DFT results

the reaction Ru(dmbd)(CO)3(g) + 5/4 CH3OH(g) → Ru(s) + 5/4 dmbd(g) + 3/2 CO2(g) + 5/4 HCHO(g), dmbd: 2,3-dimethylbutadiene | r2SCAN+rVV10//rev-vdW-DF2 (remark: this method missed its lab check, putting depositions too far uphill) | E_elec(products) − E_elec(reactants) 0.65 eV | ΔG_rxn (200 °C, each gas at 1 bar) -0.52 eV | ΔG_rxn (300 °C, each gas at 1 bar) -0.73 eV | ΔG_rxn (400 °C, each gas at 1 bar) -0.94 eV
reaction Ir(C2H4)2(acac)(g) + 47/4 O2(g) → Ir(s) + 9 CO2(g) + 15/2 H2O(g), acac: acetylacetonate | optB88-vdW//rev-vdW-DF2 (remark: this method missed its lab check, putting depositions too far uphill) | E_elec(products) − E_elec(reactants) -49.44 eV | ΔG_rxn (200 °C, each gas at 1 bar) -51.46 eV | ΔG_rxn (300 °C, each gas at 1 bar) -51.92 eV | ΔG_rxn (400 °C, each gas at 1 bar) -52.39 eV
reaction Rh(acac)(cod)(g) → Rh(s) + CH2CO(g) + 5 C2H2(g) + CO(g) + 7/2 H2(g), acac: acetylacetonate, cod: 1,5-cyclooctadiene | rev-vdW-DF2 (remark: this method missed its lab check, putting depositions too far uphill) | E_elec(products) − E_elec(reactants) 15.59 eV | ΔG_rxn (200 °C, each gas at 1 bar) 7.02 eV | ΔG_rxn (300 °C, each gas at 1 bar) 5.53 eV | ΔG_rxn (400 °C, each gas at 1 bar) 4.02 eV
reaction MoO2F2(g) + CH3OH(g) → Mo(s) + CO2(g) + H2O(g) + 2 HF(g) | RPBE//rev-vdW-DF2 (remark: this method missed its lab check, putting depositions too far uphill) | E_elec(products) − E_elec(reactants) 1.45 eV | ΔG_rxn (200 °C, each gas at 1 bar) 0.24 eV | ΔG_rxn (300 °C, each gas at 1 bar) 0.00 eV | ΔG_rxn (400 °C, each gas at 1 bar) -0.24 eV
formation of Ru2Si3(s) + 7 SiI4(g) + 4 SiCl2(g) + 14 H2(g) from 2 RuCl4(g) + 14 SiH2I2(g) | optB88-vdW//rev-vdW-DF2 (remark: this method missed its lab check, putting depositions too far uphill) | E_elec(products) − E_elec(reactants) -7.43 eV | ΔG_rxn (200 °C, each gas at 1 bar) -11.75 eV | ΔG_rxn (300 °C, each gas at 1 bar) -12.53 eV | ΔG_rxn (400 °C, each gas at 1 bar) -13.33 eV
reaction RhH(PF3)4(g) + SiH2Cl2(g) → RhSi(s) + 4 PF3(g) + 1/2 H2(g) + 2 HCl(g) | rev-vdW-DF2 (remark: this method missed its lab check, putting depositions too far uphill) | E_elec(products) − E_elec(reactants) 1.68 eV | ΔG_rxn (200 °C, each gas at 1 bar) -1.71 eV | ΔG_rxn (300 °C, each gas at 1 bar) -2.35 eV | ΔG_rxn (400 °C, each gas at 1 bar) -2.98 eV
reaction CoH(PF3)4(g) + 1/2 AlCl3(g) → Co(s) + 1/2 AlCl(g) + 4 PF3(g) + HCl(g) | rev-vdW-DF2 (remark: this method missed its lab check, putting depositions too far uphill) | E_elec(products) − E_elec(reactants) 3.79 eV | ΔG_rxn (200 °C, each gas at 1 bar) 0.48 eV | ΔG_rxn (300 °C, each gas at 1 bar) -0.15 eV | ΔG_rxn (400 °C, each gas at 1 bar) -0.76 eV
reaction MoOCl4(g) + 2 SiCl4(g) + 7 H2(g) → MoSi2(s) + 12 HCl(g) + H2O(g) | optB88-vdW//rev-vdW-DF2 (remark: this method missed its lab check, putting depositions too far uphill) | E_elec(products) − E_elec(reactants) 6.29 eV | ΔG_rxn (200 °C, each gas at 1 bar) 4.11 eV | ΔG_rxn (300 °C, each gas at 1 bar) 3.62 eV | ΔG_rxn (400 °C, each gas at 1 bar) 3.13 eV
the reaction Ni(CH2CHCH2)2(g) + 2/3 Si3H8(g) → NiSi2(s) + 2 CH3CHCH2(g) + 5/3 H2(g) | r2SCAN+rVV10//rev-vdW-DF2 (remark: this method missed its lab check, putting depositions too far uphill) | E_elec(products) − E_elec(reactants) -3.29 eV | ΔG_rxn (200 °C, each gas at 1 bar) -4.33 eV | ΔG_rxn (300 °C, each gas at 1 bar) -4.56 eV | ΔG_rxn (400 °C, each gas at 1 bar) -4.79 eV